First-principles data

compound  space group  system  method  remark  result
trigonal ordered LuAuSn0.5Ge0.5  P3m1  1 + 1 superlattice  optB88-vdW  -  V/N 22 Å³/atom
SnSe2  -  sheet  r2SCAN meta-GGA  doubtful: it includes the strain energy of another functional's geometry  enthalpy of formation -0.4 eV/atom
S2Sn  -  2D form, two layers, parallel, S over Sn  r2SCAN meta-GGA  -  ionization potential (IP) 7.0 eV
tetragonal ordered PbTe0.25S0.25Se0.5  P4mm  1 + 1 superlattice  DFT (PBE)  doubtful: it includes the strain energy of another functional's geometry  enthalpy of formation -0.5 eV/atom
AsBrZn2  -  2D form, two layers, turned 180°, Br over As  PBE+D3(BJ)  doubtful  work function 4.2 eV
Br2Ni  -  2D form  rSCAN  -  CBM depth below vacuum 4.9 eV
Te2W  -  2D form, two layers, turned 180°, Te over a hollow  DFT-LDA  -  CBM depth below vacuum 3.9 eV
Ni2BC  Pmma  1 + 1 superlattice  DFT (PBEsol)  -  mass density 7.447 g/cm3; mean NN distance 1.832 Å; a 2.603 Å; b-axis length 3.302 Å; lattice parameter c 7.273 Å; mean nearest-neighbour (NN) distance of boron for a coordination number of 2 1.730 Å
In2IBr  Amm2  3 + 3 superlattice  PET-OMat-S+D3(BJ) (machine-learned potential)  -  V/N 34 Å³/atom
orthorhombic CoFeNi2Pt4  Pmmm  1 + 1 superlattice  PET-OMat-S (machine-learned potential)  -  Hill shear modulus 107.7 GPa; E_VRH 266.0 GPa; Poisson's ratio νH in the Hill approximation 0.235; vL (polycrystal) 4.421 km/s; transverse wave speed cT in a polycrystalline solid 2.601 km/s; elastic-constant Debye temperature TD 363.1 K
monoclinic Cl4Hf  P2/c  -  vdW-DF-cx  -  calculated energy gap 3.8 eV
hexagonal AgAuCdMg2Zn  P-6m2  1 + 1 superlattice  MACE-MPA-0 (machine-learned potential)  -  enthalpy of formation -0.2 eV/atom
hexagonal LiMg  P-6m2  1 + 1 superlattice  DFT (PBEsol)  doubtful  V/N 21 Å³/atom
orthorhombic AlN3Sc2  Immm  -  PET-OMAD-S (machine-learned potential)  -  V/N 10 Å³/atom
Al2SbAs  P-4m2  3 + 3 superlattice  DFT (PBE)  -  orientationally averaged effective hole mass (harmonic average) 0.201 m0
NiPdGe2  P21/m  1 + 1 superlattice  DFT (PBEsol)  -  V/N 15 Å³/atom
Hf4Pt2AlGa  Pmmm  1 + 1 superlattice  MACE-MPA-0 (machine-learned potential)  -  Hill shear modulus 47.90 GPa; E_VRH 129.0 GPa; Poisson's ratio νH in the Hill approximation 0.346; vL (polycrystal) 3.868 km/s; transverse wave speed cT in a polycrystalline solid 1.875 km/s; elastic-constant Debye temperature TD 238.1 K
HfZrSn2O8  P21  2 + 2 superlattice  SevenNet-0 (machine-learned potential)  -  enthalpy of formation -2.5 eV/atom
orthorhombic ordered Ba0.5Sr0.5O2  Amm2  1 + 1 superlattice  HSE06 hybrid DFT  -  calculated energy gap 4.1 eV
monoclinic MgO3Si  C2/m  -  DFT (PBE)  -  me* 0.38 m0
orthorhombic CoMnNiPt  Pmmm  -  DFT-LDA  doubtful: it includes the strain energy of another functional's geometry  enthalpy of formation 0.0 eV/atom
MoReS2TeSe  Pm  1 + 1 superlattice  DFT-LDA  -  DOS within ~0.4 eV of EF 0.422 states/eV per atom
NbS2  -  2D form, two layers, turned 180°, S over Nb  rVV10  -  a 3.412 Å; mean NN distance 2.505 Å; out-of-plane distance between the outermost atoms 9.120 Å; center-to-center interlayer distance 6.024 Å
hexagonal LuZr  P-6m2  3 + 3 superlattice  DFT (PBE)  -  V/N 26 Å³/atom